Simulation summary

formula; case; method; remark; result
(CH3)3CNH2(ads) → CH3C(CH2)(CH3)NH2(ads) + H(ads) on Ru(0001) at an O precoverage of 9.8 nm⁻²; 1.02 nm² cell; RPBE//rev-vdW-DF2; -; "activation barrier from the adsorbed reactant 1.19 eV; energy of the transition state less that on the clean surface, both relative to the gas 0.24 eV"
elementary step CH2C(O)CHCCCH* + * → CH2C(O)CHCC* + CH* on Rh(100); -; optB88-vdW//rev-vdW-DF2; the same calculation in rev-vdW-DF2 missed its lab check; activation barrier from the adsorbed reactant 0.87 eV
reaction Al(C2H5)3* → Al(C2H5)2* + C2H5* on Al/Ni-terminated NiAl(110) precovered with 2.4 dmap per nm²; 1.64 nm² cell, dmap: 1-dimethylamino-2-propoxide; rev-vdW-DF2; "this method missed its lab check on clean surfaces' barriers; it may split as it lands; the layer has a lower arrangement that the search missed; the saddle has no imaginary mode on a rigid slab"; activation barrier from the adsorbed reactant 0.67 eV
bond-breaking step IrCl3* → IrCl2* + chlorine adatom on iridium (111) with a preadsorbed CO density of 7.8 nm⁻²; periodic surface cell of 1.03 square nanometres; optB88-vdW//rev-vdW-DF2; "the same calculation in rev-vdW-DF2 missed its lab check on clean surfaces' barriers; the layer rearranges into a higher form than its reference, and a lower one may exist"; "activation barrier from the adsorbed reactant 0.51 eV; energy of the transition state relative to the gas-phase reactant -2.78 eV; energy of the transition state less that on the clean surface, both relative to the gas 1.43 eV"
reaction Al(acac)I* → Al(acac)* + I* on Al/Cu-terminated θ-CuAl2(101); acac: acetylacetonate; RPBE//rev-vdW-DF2; the top lies below the separated reactants or products; activation barrier from the adsorbed reactant -0.31 eV
the reaction Ni(dmap)2* → Ni(CH3N(CH3)CH2C(CH3)O)(dmap)* + H* on Ni/Si-terminated NiSi(111) precovered with 3.9 CH3 per nm²; 1.54 nm² cell, dmap: 1-dimethylamino-2-propoxide; r²SCAN+rVV10//rev-vdW-DF2; "the same calculation in rev-vdW-DF2 missed its lab check on clean surfaces' barriers; a bond is so stretched that an adsorbate may be little more than its pieces; the barrier may be far too high, as the path may not begin at the reactant's lowest pose; the layer rearranges into a higher form than its reference, and a lower one may exist"; activation barrier from the adsorbed reactant 3.45 eV
reaction MoCp2Cl2* → Mo(cyclo[CCHCHCHCH])CpCl2* + H* on Mo(110) precovered with 3.4 C2H5 per nm²; 1.75 nm² cell; optB88-vdW//rev-vdW-DF2; "the same calculation in rev-vdW-DF2 missed its lab check on clean surfaces' barriers; an adsorbed state may be short-lived; it may split as it lands; further bonds break past the saddle"; activation barrier from the adsorbed reactant 0.00 eV
step cyclo[CH(SiI2)CHCHCHCH]* → (C5H5)* + SiI2* on Sc/Si-terminated ScSi(010) (axes c < a < b); -; rev-vdW-DF2; "this method missed its lab check; a reactant or product has no intact minimum; further bonds break past the saddle"; activation barrier from the adsorbed reactant 0.52 eV
reaction Al(N(CH3)2)2I* → Al(N(CH3)2)I* + N(CH3)2* on Al-terminated D023-ZrAl3(110); -; RPBE//rev-vdW-DF2; -; "activation barrier from the adsorbed reactant 0.58 eV; energy of the transition state relative to the gas-phase reactant -0.93 eV"
the reaction CH2NH2* → CHNH2* + H* on Al-terminated Ni2Al3(10-11); -; RPBE//rev-vdW-DF2; -; activation barrier from the adsorbed reactant 1.54 eV